First-principles data

Formula & Space group & System & Method & Result \\
\hline
CdZnSi2As4 & I-4 & Hg substituting for Zn, 1 in 8 & PBEsol+D3(BJ) & computed maximum bandgap in the neighbourhood of the Fermi energy 0.699 eV; computed gap between the highest occupied and lowest unoccupied levels 0.699 eV \\
GeGaSbSe & P3m1 & sheet, 1 layer & MS1 & valence band maximum below the vacuum level 4.88 eV \\
trigonal NiCuAl₄ (10-10) surface & P-3m1, no. 164 & thickness t = 9.8 Å & r2SCAN & electronic density of states near the Fermi level (within about 0.2 eV) 0.376 states/eV per atom \\
monoclinic Zn₃Mo₂O₉ & P2₁/m, no. 11 & Bi-for-Zn substitution (site 2 of 3), 1 in every 6 substituted & r2SCAN & energy of substitution 2.75 eV \\